rutile titanium dioxide, Re substituting for Ti, net spin 0 μB at charge +3 and 1 μB at charge +2
functional: r²SCAN
remark: depends on the cell's size; such values missed their lab check
reorganisation energy λ for q = +3, starting at the q = +2 equilibrium geometry: 0.87 eV
Huang–Rhys factor on the q = +3 potential energy surface, starting from the q = +2 structure: 22
effective mode energy in charge state +3, one-dimensional +3/+2 configuration coordinate: 32 meV
effective mode energy in charge state +2, one-dimensional +3/+2 configuration coordinate: 31 meV

Si–Si bond oxidation by H₂O₂ in the presence of HF in water (SiH(OH)₂-SiH₃ cluster model of Si), 3 further explicit waters, etchant at 1 mol/L, its parts already together, multistep oxidation
functional: LC-ωPBE-D3(BJ)/SMD//B3LYP-D4
remark: this method missed its lab check; the change with temperature is unreliable
log10 of the pseudo-first-order Eyring rate constant per bond in s⁻¹ at 80 °C and 1 mol/L preassociated etchant: -4.7

ferroelectric lithium niobate, Ir substituting for Nb
functional: DD-RSH-CAM
nearest-neighbor Ir-O distance (charge state 0): 1.80 Å
displacement of Ir from the lattice site in charge state 0: 0.15 Å
nearest-neighbor Ir-O distance (charge state -1): 1.94 Å
displacement of Ir from the lattice site in charge state -1: 0.15 Å
nearest-neighbor Ir-O distance (charge state -2): 2.02 Å
displacement of Ir from the lattice site in charge state -2: 0.18 Å

amorphous indium gallium oxide with an atomic In:Ga ratio of 1:2, In atom (bonded to 5 O; 3.97 Å from the defect) at interstitial H (charge +1; as a hydroxyl; nearest metals Ga at 2.6 Å, Ga at 2.6 Å, Ga at 2.7 Å, Ga at 3.1 Å and In at 3.3 Å)
functional: LAK on r2SCAN geometries
remark: such values missed their lab check, which had only other elements; a learned potential made the glass; includes a lasting rearrangement of the glass
¹¹⁵In nuclear quadrupole coupling constant (C_Q): 194 MHz

intermediate that forms as the OH⁻ ion splits the Si–O bond of an aqueous Si(OSiH₃)(OH)₂-OSiH₃ cluster used to model SiO₂, 1 further explicit water, etchant at 1 mol/L, associative path; at this point: adduct
functional: ωB97M-V/SMD//B3LYP-D4
Si–O(leaving group) Wiberg bond index: 0.51
IAO-derived charge of the silicon center: 1.85 e
net atomic charge of the leaving O from IAO population analysis: -1.01 e

reactant complex of the gas-phase reaction Mo((CH3)3CN)2(N(CH3)2)2 + SiH3OH → Mo((CH3)3CNH)((CH3)3CN)(N(CH3)2)2(OSiH3), singlet; second reactant: a molecular model of a lone silanol, in its smallest model; surface modeled: silica
functional: ωB97X-D3(BJ)
S_rel (298 K, 1 bar, separated reactants as zero): -173.4 J/(mol K)
total Hirshfeld charge of the reactant 1 fragment: 0.12 e

(V_O + H) near the interface of amorphous SiO₂ with overlying monoclinic HfO₂(001), 0.8 Å into the monoclinic HfO2 from interface 2
functional: HISS
remark: one site in one model; the defect moves or rebonds away from this site; the passivant doesn't stay bonded at the defect; includes a wider rearrangement of the stack; its depth differs with its charge; not checked against measurements
binding energy (positive if bound) relative to a free H atom (Fermi level at the VBM of monoclinic HfO2): 5.90 eV
binding energy (positive if bound) relative to a free H atom (Fermi level at mid-gap of monoclinic HfO2): 2.64 eV

short-circuited W(110)/Pca2_1-Hf₀.₅Zr₀.₅O₂(001)/W(110) heterostructure, 8 cation planes thick, ordered alloy, bcc W strained to fit the film, abrupt single-domain model, polarization counted from cubic fluorite, with Nb in place of the metal of the electrode's first plane at its top interface, polarized away from the top interface
functional: PBEsol with a finer k-mesh on r2SCAN+rVV10 geometries
remark: the same calculation in HSE06 missed its lab check
electron Schottky barrier height with polarization pointing away from the interface: 0.95 eV
n-type SBH (polarization into the interface): 1.76 eV
hole Schottky barrier height with polarization pointing away from the interface: 3.11 eV
hole barrier Φh at the interface with positive bound polarization charge: 2.30 eV